RPBE ΔSCF on r2SCAN+rVV10 geometries run on bare Ru(0001), surface Ru atom (bonded to 9 Ru, and to S of the adsorbate; 0.1 Å above the adsorbate-free surface's top heavy atom; one of 2 alike) beside reacted SF4 (split into F3S (on Ru) and F (on Ru)), coverage 0.99 per nm² (remark: its lab check passed, but had no case like this; other products may be lower) finished: Ru 3d5/2 core-level binding energy relative to E_F (calibrated against one experimental peak) = 279.70 eV, Ru 3d5/2 BE shift from the substrate signal = -0.29 eV